First-principles data

A sheet of Mo2SeS3 (space group Cm) (1 layer) was studied in DFT (PBE) (remark: doubtful), where its E_vac − E_CBM equals 3.8 eV.